DFT results

Formula, Space group, System, Functional, Remark, Result
Be3ZnTe4, P-43m, "Au_Be defect, 1 in 12", SOGGA, -, calculated largest Eg near the Fermi energy 1.523 eV; calculated energy gap between occupied and unoccupied states 0.000 eV
GdCoSi3, I4mm, "Bi_Si defect (5-fold site), 1 in 15", GGA-PBEsol, -, a 4.097 Å; cell length c 9.551 Å; average distance from the dopant site to its nearest neighbor 2.436 Å; ΔV_atom/V_atom 4.381 %
SrLa2InN, P2/m, "Ga_In defect, 1 in 6", GGA-PBEsol, -, mean density of states in a window of roughly ±0.4 eV centred on EF 0.632 states/eV per atom
Pt3In2, P6_3/mmc, "Re_Pt defect, 1 in 24", r²SCAN, -, energy of substitution 2.90 eV
ScSbO4, P21/c, "(001) surface, 7.9 Å film", SCAN+rVV10, doubtful: it includes the strain energy of another functional's geometry, surface energy 1.76 J/m2
NaSrAs(110), F-43m, 7.6 Å film, revTPSS, -, electron affinity 2.70 eV
Sc4IrBi2, C2/c, -, r²SCAN, -, a 12.41 Å; lattice parameter b 11.09 Å; cell length c 5.577 Å
LaAuSn, P63mc, -, GGA-PBEsol, -, mean density of states in a window of roughly ±0.2 eV centred on EF 0.220 states/eV per atom